{"compound": "Nb3Ge(100) (Pm-3n)/Sr2Sn(100) (Pnma) junction", "method": "r2SCAN+rVV10", "remark": "this method failed a lab check: work of separation", "work of separation (WoS) [J/m²]": 1.69}
{"compound": "R-3m Sb2Te3(0001) on R-3m Sr3V2O8(0001)", "method": "r2SCAN+rVV10", "work of separation (WoS) [J/m²]": 0.295, "shortest distance across the interface [angstrom]": 3.38, "interface dipole [eV]": 0.581}
{"compound": "Ti3Al(10-10) (P63/mmc)/SrGa4(101) (I4/mmm) junction", "method": "r2SCAN+rVV10", "work of separation (WoS) [J/m²]": 3.13, "shortest distance across the interface [angstrom]": 2.51, "work function difference (Ti3Al minus SrGa4) [eV]": -0.955}
{"compound": "MgSiAs2(001) (I-42d)/HfO2(001) (P42/nmc) junction", "method": "r2SCAN+rVV10", "work of separation (WoS) [J/m²]": 1.19, "shortest distance across the interface [angstrom]": 1.71, "interface dipole [eV]": 0.490}
{"compound": "CoAl(111) (Pm-3m)/KSmS2(0001) (R-3m) junction, coincidence cell 4", "method": "r2SCAN+rVV10", "remark": "this method failed a lab check: work of separation", "work of separation (WoS) [J/m²]": 0.387}
{"compound": "R-3m NaInSe2(10-14) on Imma Zn2SnO4(010) [spinel (110)]", "method": "r2SCAN+rVV10", "work of separation (WoS) [J/m²]": 1.41, "shortest distance across the interface [angstrom]": 2.16, "interface dipole [eV]": -0.660}
{"compound": "C2/m AlWO4(20-1) on I-42d CuGaSe2(101)", "method": "r2SCAN+rVV10", "work of separation (WoS) [J/m²]": 0.787, "shortest distance across the interface [angstrom]": 1.96, "interface dipole [eV]": 0.723}
{"compound": "ZnF2(110) (P42/mnm)/ScVO4(100) (I41/amd) junction", "method": "r2SCAN+rVV10", "work of separation (WoS) [J/m²]": 0.868, "shortest distance across the interface [angstrom]": 1.99, "interface dipole [eV]": 0.555}
{"compound": "LiPb(11-20) (R-3m)/SrIn2P2(10-10) (P63/mmc) junction, coincidence cell 4", "method": "r2SCAN+rVV10", "remark": "this method failed a lab check: work of separation", "work of separation (WoS) [J/m²]": 0.535}
{"compound": "Mg(0001) (P63/mmc)/SiGe(110) (F-43m) junction", "method": "r2SCAN+rVV10", "remark": "this method failed a lab check: work of separation", "work of separation (WoS) [J/m²]": 1.75}
{"compound": "SrO-terminated SrTiO3(001) (cubic perovskite structure)–Cu(001) interface", "method": "r2SCAN+rVV10", "remark": "this method failed a lab check: a work of adhesion's change between two substrates", "interfacial cleavage energy [J/m²]": 0.970, "Wad (capped at 2γ_metal) [J/m²]": 0.968, "contact angle θ [degrees]": 121}
{"compound": "AlP(110) (F-43m)/SrTiO3(110) (Pm-3m) junction", "method": "r2SCAN+rVV10", "work of separation (WoS) [J/m²]": 1.73, "shortest distance across the interface [angstrom]": 1.83, "interface dipole [eV]": 2.09}
{"compound": "KCl(110) (rock salt structure)–Ru(0001) interface", "method": "r2SCAN+rVV10", "remark": "this method failed a lab check: a work of adhesion's change between two substrates", "interfacial cleavage energy [J/m²]": 0.540, "Wad (capped at 2γ_metal) [J/m²]": 0.535, "contact angle θ [degrees]": 147}
{"compound": "Ti3AlN(100) (Pm-3m)/W(110) (Im-3m) junction", "method": "r2SCAN+rVV10", "work of separation (WoS) [J/m²]": 4.21, "shortest distance across the interface [angstrom]": 2.53, "work function difference (Ti3AlN minus W) [eV]": -0.867}
{"compound": "Fm-3m Ag(110) on F-43m ZnSe(110)", "method": "r2SCAN+rVV10", "remark": "this method failed a lab check: work of separation", "work of separation (WoS) [J/m²]": 0.826}
{"compound": "LaSn3(100) (Pm-3m)/NbRu(101) (P4/mmm) junction", "method": "r2SCAN+rVV10", "work of separation (WoS) [J/m²]": 2.73, "shortest distance across the interface [angstrom]": 2.84, "work function difference (LaSn3 minus NbRu) [eV]": -0.985}
{"compound": "NdS(100) (Fm-3m)/RbLuSe2(10-11) (R-3m) junction", "method": "r2SCAN+rVV10", "remark": "this method failed a lab check: work of separation", "work of separation (WoS) [J/m²]": 0.392}
{"compound": "I4/mmm TiGa3(112) on I4/mmm HfH2(101)", "method": "r2SCAN+rVV10", "work of separation (WoS) [J/m²]": 2.43, "shortest distance across the interface [angstrom]": 1.97, "work function difference (TiGa3 minus HfH2) [eV]": 0.263}
{"compound": "ZrRh3(111) (Pm-3m)/VIr3(111) (Pm-3m) junction", "method": "r2SCAN+rVV10", "work of separation (WoS) [J/m²]": 5.87, "shortest distance across the interface [angstrom]": 2.61, "work function difference (ZrRh3 minus VIr3) [eV]": -0.877}
{"compound": "P213 ZrOS(110) on F-43m BAs(110)", "method": "r2SCAN+rVV10", "work of separation (WoS) [J/m²]": 0.982, "shortest distance across the interface [angstrom]": 1.96, "interface dipole [eV]": -0.828}
{"compound": "Mn2Au(001) (I4/mmm)/PtIn2(111) (Fm-3m) junction", "method": "r2SCAN+rVV10", "work of separation (WoS) [J/m²]": 2.49, "shortest distance across the interface [angstrom]": 2.63, "work function difference (Mn2Au minus PtIn2) [eV]": -0.370}
{"compound": "ZnV2O6(001) (C2/m)/PdSe(100) (P42/mbc) junction", "method": "r2SCAN+rVV10", "work of separation (WoS) [J/m²]": 0.280, "shortest distance across the interface [angstrom]": 2.01, "interface dipole [eV]": 1.22}
{"compound": "La2BiO2(101) (I4/mmm)/YNi2(110) (Fd-3m) junction", "method": "r2SCAN+rVV10", "work of separation (WoS) [J/m²]": 2.36, "shortest distance across the interface [angstrom]": 1.97, "work function difference (La2BiO2 minus YNi2) [eV]": -0.948}
{"compound": "Pm-3m CsCl(110) on Fd-3m Si(100), fit 4", "method": "r2SCAN+rVV10", "work of separation (WoS) [J/m²]": 0.400, "shortest distance across the interface [angstrom]": 2.23, "interface dipole [eV]": -2.48}
{"compound": "Hf3AlN(021) (Cmcm)/Au(100) (Fm-3m) junction, coincidence cell 3", "method": "r2SCAN+rVV10", "work of separation (WoS) [J/m²]": 4.00, "shortest distance across the interface [angstrom]": 2.51, "work function difference (Hf3AlN minus Au) [eV]": -0.894}
{"compound": "Au(100) (Fm-3m)/LaSeF(10-14) (P63/mmc) junction, coincidence cell 3", "method": "r2SCAN+rVV10", "remark": "this method failed a lab check: work of separation", "work of separation (WoS) [J/m²]": 1.03}
{"compound": "CrB4(001) (Pnnm)/Ag2ZnSiO4(010) (Pc) junction", "method": "r2SCAN+rVV10", "remark": "this method failed a lab check: work of separation", "work of separation (WoS) [J/m²]": 2.40}
{"compound": "CaSe(100) (Fm-3m)/Ge(100) (Fd-3m) junction", "method": "r2SCAN+rVV10", "work of separation (WoS) [J/m²]": 0.854, "shortest distance across the interface [angstrom]": 2.68, "interface dipole [eV]": -1.58}
{"compound": "PtIn2(110) (Fm-3m)/NiSi(111) (Pnma) junction", "method": "r2SCAN+rVV10", "work of separation (WoS) [J/m²]": 2.41, "shortest distance across the interface [angstrom]": 2.37, "work function difference (PtIn2 minus NiSi) [eV]": -0.0505}
{"compound": "ZnGa2O4(110) (Fd-3m)/Ge(110) (Fd-3m) junction, coincidence cell 2", "method": "r2SCAN+rVV10", "work of separation (WoS) [J/m²]": 1.41, "shortest distance across the interface [angstrom]": 1.86, "interface dipole [eV]": -0.618}
{"compound": "SrTe(100) (Fm-3m)/TeO2(101) (P41212) junction", "method": "r2SCAN+rVV10", "work of separation (WoS) [J/m²]": 0.697, "shortest distance across the interface [angstrom]": 2.49, "interface dipole [eV]": -0.0171}
{"compound": "NaF(100) (Fm-3m)/Zr3GeO8(001) (I-42m) junction", "method": "r2SCAN+rVV10", "work of separation (WoS) [J/m²]": 0.518, "shortest distance across the interface [angstrom]": 2.14, "interface dipole [eV]": -1.89}